{"formula": "Mg₂CeSi₂", "sg": "P4/mmm", "case": "substitutional Sr impurity at the Ce site, x_Sr = 25%", "xc": "DFT-PBEsol", "unit-cell edge length a [Å]": 4.216, "lattice parameter c [Å]": 5.790, "average distance from the dopant site to its 16 nearest neighbors [Å]": 3.411, "relative change in volume per atom [%]": 2.494}
{"formula": "Fr2ScAgCl6", "sg": "I4/mmm", "xc": "DFT-r2SCAN", "unit-cell edge length a [Å]": 7.452, "lattice parameter c [Å]": 10.54}
{"formula": "La₂PTe", "sg": "R-3m", "xc": "DFT-r2SCAN", "unit-cell edge length a [Å]": 4.376, "lattice parameter c [Å]": 22.35}
{"formula": "Rb₂ZrClBr₅", "sg": "I4mm", "case": "substitutional Se impurity at the Cl site, substitution level 1/4", "xc": "DFT-r2SCAN", "unit-cell edge length a [Å]": 7.620, "lattice parameter c [Å]": 10.58, "average distance from the dopant site to its nearest neighbor [Å]": 2.601, "relative change in volume per atom [%]": 0.539}
{"formula": "PbSn₃S₄", "sg": "Pm", "xc": "r²SCAN+rVV10", "unit-cell edge length a [Å]": 6.224, "lattice parameter b [Å]": 4.065, "lattice parameter c [Å]": 8.328}
{"formula": "NbTi₂Sn₂S₁₀", "sg": "C2/m", "xc": "r²SCAN+D3(BJ)", "unit-cell edge length a [Å]": 13.12, "lattice parameter b [Å]": 3.501, "lattice parameter c [Å]": 13.79, "density [g/cm³]": 3.920, "average nearest-neighbour interatomic distance [Å]": 2.442, "β (conventional cell) [deg]": 93.49}
{"formula": "SrPt₂In₂", "sg": "P2₁/m", "case": "substitutional La impurity at the Sr site, x_La = 25%", "xc": "DFT-r2SCAN", "unit-cell edge length a [Å]": 4.897, "lattice parameter b [Å]": 4.611, "lattice parameter c [Å]": 10.37, "average distance from the dopant site to its nearest neighbor [Å]": 2.951, "relative change in volume per atom [%]": -0.393}
{"formula": "FeRh6Pt", "sg": "P4/mmm", "case": "Ni substituting for Fe, 1 in 4", "xc": "DFT-PBEsol", "unit-cell edge length a [Å]": 5.342, "lattice parameter c [Å]": 3.769, "average distance from the dopant site to its 12 nearest neighbors [Å]": 2.657, "relative change in volume per atom [%]": -0.212}